Calculated properties

HSE06 ΔSCF on r2SCAN geometries run on c-BN, B self-interstitial, charge +1, atom: B with 4 N at 1.55 to 1.63 Å, 2.7 Å from the defect (remark: such values missed their lab check, which had only other elements) finished: ΔBE(B 1s) vs. defect-free bulk = 0.93 eV